Simulation summary

| formula | symmetry | case | method | result |
|---|---|---|---|---|
| PbGe3Si | Imm2 | - | mBEEF | electronic density of states near the Fermi level (within about 0.2 eV) 0.059 states/eV per atom |
| Ga2MgGeN4 | I-42m | - | PBEsol | directional harmonic mean hole mass ⟨1/mh*⟩⁻¹ 0.491 m_e; Hill-averaged shear modulus GH 93.95 GPa; polycrystalline Young's modulus (Hill) 238.8 GPa; C11 253.5 GPa; C12 129.2 GPa |
| PbSi6C7 | R3m | - | r2SCAN | softest optical mode frequency at q = 0 (negative if unstable) 66.00 1/cm; lattice thermal conductivity (κxx + κyy + κzz)/3 at 300 K 125.8 W/m-K; κ_lat ⊥ c at 300 K 174.2 W/m-K; c-axis κ_lat at 300 K 29.06 W/m-K; average lattice thermal conductivity of the isotopically pure crystal at 300 K 137.2 W/m-K |
| Al2CuPtIr2 | C2 | - | PET-OMat-S (machine-learned potential) | softest optical mode frequency at q = 0 (negative if unstable) 73.96 1/cm |
| W2NbTa3C3 | P3m1 | - | PBEsol | C33 528.2 GPa; C44 144.3 GPa; Poisson's ratio νH in the Hill approximation 0.269; longitudinal wave speed cL in a polycrystal 5.816 km/s; polycrystalline transverse sound velocity 3.270 km/s; Debye temperature (elastic) 458.5 K |
| TiAl5 | C2/m | - | r2SCAN | bulk elastic modulus 103 GPa |
| eta-Hf3N2 | R-3m | - | revTPSS | electronic density of states near the Fermi level (within about 0.2 eV) 0.305 states/eV per atom |
| Sn2HfGeO8 | Immm | - | PET-MAD-S 1.6+D3(BJ) (machine-learned potential) | Hill-averaged shear modulus GH 106.7 GPa; polycrystalline Young's modulus (Hill) 274.7 GPa; Poisson's ratio νH in the Hill approximation 0.288; longitudinal wave speed cL in a polycrystal 6.932 km/s; polycrystalline transverse sound velocity 3.784 km/s; Debye temperature (elastic) 557.4 K |
| Cs2K2ZnP2 | R-3m | +0.75% biaxial strain in the (11-20) plane | PBEsol | E_strained − E_unstrained 0.422 meV atom⁻¹; half-trace of the in-plane stress tensor (compression negative) 0.239 GPa |
| RhNbSi | F-43m | - | revM06 | theoretical min. direct gap 3.095 eV |
| CuAg2Mo2 | I4mm | P = 8 GPa | r2SCAN+SOC | electronic density of states near the Fermi level (within about 0.2 eV) 0.620 states/eV per atom |
| GaRhCa | P4/nmm | - | HSE06 | C33 69.92 GPa; C44 30.44 GPa; Poisson's ratio νH in the Hill approximation 0.224; longitudinal wave speed cL in a polycrystal 4.394 km/s; polycrystalline transverse sound velocity 2.621 km/s; Debye temperature (elastic) 311.1 K |
| SnZrScC | P-6m2 | - | BEEF-vdW | average volume per atom 18.3 Å³ per atom |
| RbCs2AsF6 | Fm-3m | - | TASK | theoretical E_gap 5.96 eV |
| Hg2Pb5S6Se | Imm2 | - | mTASK | theoretical min. direct gap 1.555 eV |
| Ba2PbS3 | P-3m1 | - | PET-MAD-S 1.6 (machine-learned potential) | average volume per atom 30.9 Å³ per atom |